Computed values

barium strontium vanadium oxide (Ba$_{2}$SrV$_{3}$O$_{9}$) (space group P$\bar{3}$m1, no. 164) by PBEsol (remark: doubtful) => average volume per atom 11.6 Å³/atom
barium calcium silicide (BaCaSi) (space group Pnma, no. 62) by MACE-MPA-0 (machine-learned potential) => average volume per atom 32.9 Å³/atom
Sc-Ti-Fe-Bi compound Sc$_{3}$Ti$_{3}$FeBi$_{2}$ (space group P$\bar{6}$2m, no. 189) by MS0 (remark: doubtful) => average volume per atom 20.8 Å³/atom
manganese cobalt silicide (Mn$_{2}$Co$_{3}$Si) (space group Cmmm, no. 65) by r2SCAN => average volume per atom 11.2 Å³/atom
zirconium tungsten nitride (Zr$_{3}$WN$_{6}$) (space group Cmc2$_{1}$, no. 36) by PBEsol => average volume per atom 12.2 Å³/atom
Li$_{4}$Hf$_{3}$TiRh$_{4}$Pb$_{4}$ (space group P$\bar{4}$3m, no. 215) by r2SCAN => average volume per atom 16.8 Å³/atom
Pd-Au compound Pd$_{3}$Au$_{8}$ (space group C2/m, no. 12) by r2SCAN => average volume per atom 16.7 Å³/atom
Zr$_{2}$Ti$_{3}$C$_{4}$N (space group Immm, no. 71) by r2SCAN => average volume per atom 11.2 Å³/atom